Crystal; Case; Theory; Remark; Electron barrier (interface that the polarization points away from) [eV]; Electron barrier (interface that the polarization points toward) [eV]; Hole barrier (interface that the polarization points away from) [eV]; Hole barrier (interface that the polarization points toward) [eV]
shorted capacitor of polar (Pca21) Hf0.5Zr0.5O2 (001) on Ti-ended TiN(111) and under Au(111); 8 cation planes thick, ordered alloy, rock-salt TiN and fcc Au strained to fit the film, abrupt single-domain model, polarization counted from cubic fluorite, polarized toward the top interface; HSE06 band edges on the r2SCAN+rVV10 line-up; "this method missed its lab check; an electrode reconstructed"; 1.71; 3.89; 4.15; 1.97